DFT results

Q: What does ωB97M-V//ωB97X-D3(BJ) give for the gas-phase dissociative ionization e⁻ + AsH(CF3) → As(CF3) + H⁺ + 2 e⁻ (remark: not checked against measurements)?
A: The thermochemical threshold energy at 0 K is 16.40 eV.